Computed values

r²SCAN+SOC predicts that conduction electrons in Cu$_2$SiS$_3$ (Imm2) (remark: The undoped crystal's own electrons and holes change the coefficient by 10 μV/K or more up to 10¹⁹ per cm³ at 600 K and up to 10²⁰ at 900 K, and the second set's often at heavier doping and lower temperature too. Those values hang on the gap, and on giving electrons and holes the same relaxation time. r2SCAN usually makes a gap too narrow. HSE06 gives these bands a gap of 1.14 eV) has a maximum power factor per unit relaxation time (PF/τ) for Seebeck magnitudes ≥ 100 μV/K at 600 K of 31 ×10¹⁰ W/(m K² s).

HSE06+SOC predicts that holes in LiGaS2 (Pna21) has a maximum power factor per unit relaxation time (PF/τ) for Seebeck magnitudes ≥ 100 μV/K at 300 K of 7.4 ×10¹⁰ W/(m K² s).

r²SCAN+SOC gives conduction electrons in C$_4$H$_5$LiO$_6$ (P2$_1$) (remark: The electrons are so heavy that they may hop rather than move in bands, which the calculation assumes) a peak τ-scaled power factor σS²/τ at 300 K of 18 ×10¹⁰ W/(m K² s), a peak τ-scaled power factor σS²/τ at 600 K of 18 ×10¹⁰ W/(m K² s) and a peak τ-scaled power factor σS²/τ at 900 K of 14 ×10¹⁰ W/(m K² s).

r²SCAN+SOC predicts that p-type carriers in Sc$_3$TlC (Pm$\bar{3}$m) (remark: The undoped crystal's own electrons and holes change the coefficient by 10 μV/K or more up to 10²⁰ per cm³ at 300 K, up to 10²⁰ at 600 K and up to 10²¹ at 900 K, and the second set's often at heavier doping and lower temperature too. Those values, of which some even have their sign reversed, hang on the overlap, and on giving electrons and holes the same relaxation time. r2SCAN can close a real gap. HSE06 gives these bands no gap) has a peak τ-scaled power factor σS²/τ at 300 K of 10 ×10¹⁰ W/(m K² s), a peak τ-scaled power factor σS²/τ at 600 K of 28 ×10¹⁰ W/(m K² s) and a peak τ-scaled power factor σS²/τ at 900 K of 38 ×10¹⁰ W/(m K² s).

HSE06+SOC predicts that p-type carriers in NH$_4$Al(CO$_3$)(OH)$_2$ (Pnma) has a peak τ-scaled power factor σS²/τ at 300 K of 7.7 ×10¹⁰ W/(m K² s), a peak τ-scaled power factor σS²/τ at 600 K of 10 ×10¹⁰ W/(m K² s) and a peak τ-scaled power factor σS²/τ at 900 K of 9.8 ×10¹⁰ W/(m K² s).

HSE06+SOC gives conduction electrons in Tl$_2$PbZrS$_4$ (C2/c) a peak τ-scaled power factor σS²/τ at 300 K of 2.5 ×10¹⁰ W/(m K² s), a peak τ-scaled power factor σS²/τ at 600 K of 8.2 ×10¹⁰ W/(m K² s) and a peak τ-scaled power factor σS²/τ at 900 K of 15 ×10¹⁰ W/(m K² s).

r²SCAN+SOC gives conduction electrons in ZnGeSe$_2$ (P3m1) a peak τ-scaled power factor σS²/τ at 300 K of 23 ×10¹⁰ W/(m K² s), a peak τ-scaled power factor σS²/τ at 600 K of 64 ×10¹⁰ W/(m K² s) and a peak τ-scaled power factor σS²/τ at 900 K of 110 ×10¹⁰ W/(m K² s).

HSE06+SOC gives electrons in Na3POS3 (Cmc21) a maximum power factor per unit relaxation time (PF/τ) for Seebeck magnitudes ≥ 100 μV/K at 300 K of 3.7 ×10¹⁰ W/(m K² s) and a maximum power factor per unit relaxation time (PF/τ) for Seebeck magnitudes ≥ 100 μV/K at 600 K of 13 ×10¹⁰ W/(m K² s).

r²SCAN+SOC predicts that p-type carriers in cubic CsK$_2$Sb has a peak τ-scaled power factor σS²/τ at 300 K of 25 ×10¹⁰ W/(m K² s), a peak τ-scaled power factor σS²/τ at 600 K of 41 ×10¹⁰ W/(m K² s) and a peak τ-scaled power factor σS²/τ at 900 K of 47 ×10¹⁰ W/(m K² s).

r²SCAN+SOC gives conduction electrons in CdSb$_2$ (I4$_1$22) (remark: The undoped crystal's own electrons and holes change the coefficient by 10 μV/K or more up to 10¹⁸ per cm³ at 300 K, up to 10¹⁹ at 600 K and up to 10¹⁹ at 900 K, and the second set's often at heavier doping and lower temperature too. Those values hang on the gap, and on giving electrons and holes the same relaxation time. r2SCAN usually makes a gap too narrow. HSE06 gives these bands a gap of 0.34 eV) a peak τ-scaled power factor σS²/τ at 300 K of 2.6 ×10¹⁰ W/(m K² s), a peak τ-scaled power factor σS²/τ at 600 K of 9.1 ×10¹⁰ W/(m K² s) and a peak τ-scaled power factor σS²/τ at 900 K of 19 ×10¹⁰ W/(m K² s).

r²SCAN+SOC predicts that conduction electrons in CaAg$_2$PdF$_6$ (C2/m) (remark: The undoped crystal's own electrons and holes change the coefficient by 10 μV/K or more up to 10¹⁸ per cm³ at 900 K, and the second set's often at heavier doping and lower temperature too. Those values hang on the gap, and on giving electrons and holes the same relaxation time. r2SCAN usually makes a gap too narrow. HSE06 gives these bands a gap of 3.35 eV; The electrons are so heavy that they may hop rather than move in bands, which the calculation assumes) has a peak τ-scaled power factor σS²/τ at 300 K of 8.9 ×10¹⁰ W/(m K² s), a peak τ-scaled power factor σS²/τ at 600 K of 7.1 ×10¹⁰ W/(m K² s) and a peak τ-scaled power factor σS²/τ at 900 K of 5.4 ×10¹⁰ W/(m K² s).

HSE06+SOC predicts that holes in ScGeSe3 (Cmc21) has a peak τ-scaled power factor σS²/τ at 300 K of 0.097 ×10¹⁰ W/(m K² s), a peak τ-scaled power factor σS²/τ at 600 K of 0.16 ×10¹⁰ W/(m K² s) and a peak τ-scaled power factor σS²/τ at 900 K of 0.12 ×10¹⁰ W/(m K² s).

HSE06+SOC gives p-type carriers in La$_2$Mo$_2$O$_9$ (P1) a peak τ-scaled power factor σS²/τ at 300 K of 9.5 ×10¹⁰ W/(m K² s), a peak τ-scaled power factor σS²/τ at 600 K of 10 ×10¹⁰ W/(m K² s) and a peak τ-scaled power factor σS²/τ at 900 K of 10 ×10¹⁰ W/(m K² s).

r²SCAN+SOC gives holes in SrAl2Si2 (P-3m1) (remark: The undoped crystal's own electrons and holes change the coefficient by 10 μV/K or more up to 10²⁰ per cm³ at 300 K, up to 10²⁰ at 600 K and up to 10²¹ at 900 K, and the second set's often at heavier doping and lower temperature too. Those values, of which some even have their sign reversed, hang on the overlap, and on giving electrons and holes the same relaxation time. r2SCAN can close a real gap. HSE06 gives these bands no gap) a peak τ-scaled power factor σS²/τ at 300 K of 6.3 ×10¹⁰ W/(m K² s), a peak τ-scaled power factor σS²/τ at 600 K of 18 ×10¹⁰ W/(m K² s) and a peak τ-scaled power factor σS²/τ at 900 K of 25 ×10¹⁰ W/(m K² s).

r²SCAN+SOC predicts that p-type carriers in Cu$_2$HgGeSe$_2$S$_2$ (C2) (remark: The undoped crystal's own electrons and holes change the coefficient by 10 μV/K or more up to 10¹⁹ per cm³ at 300 K, up to 10²⁰ at 600 K and up to 10²⁰ at 900 K, and the second set's often at heavier doping and lower temperature too. Those values, of which some even have their sign reversed, hang on the gap, and on giving electrons and holes the same relaxation time. r2SCAN usually makes a gap too narrow. HSE06 gives these bands a gap of 0.74 eV) has a peak τ-scaled power factor σS²/τ at 300 K of 14 ×10¹⁰ W/(m K² s), a peak τ-scaled power factor σS²/τ at 600 K of 42 ×10¹⁰ W/(m K² s) and a peak τ-scaled power factor σS²/τ at 900 K of 67 ×10¹⁰ W/(m K² s).

r²SCAN+SOC predicts that electrons in HgS (P63/m) (remark: The undoped crystal's own electrons and holes change the coefficient by 10 μV/K or more up to 10¹⁸ per cm³ at 300 K, up to 10¹⁹ at 600 K and up to 10¹⁹ at 900 K, and the second set's often at heavier doping and lower temperature too. Those values hang on the gap, and on giving electrons and holes the same relaxation time. r2SCAN usually makes a gap too narrow. HSE06 gives these bands a gap of 0.67 eV) has a maximum power factor per unit relaxation time (PF/τ) for Seebeck magnitudes ≥ 100 μV/K at 600 K of 2.8 ×10¹⁰ W/(m K² s) and a maximum power factor per unit relaxation time (PF/τ) for Seebeck magnitudes ≥ 100 μV/K at 900 K of 5.1 ×10¹⁰ W/(m K² s).